DFT results

V segregated at the Σ5 (310)[001] symmetric tilt grain boundary in fcc Cu, solute at the Cu site with the most free volume, 1 atom per 0.81 nm² by DFT (r2SCAN) (remark: this method missed its lab check) -> impurity segregation energy with respect to the substitutional position in bulk Cu (negative = attractive) -0.65 eV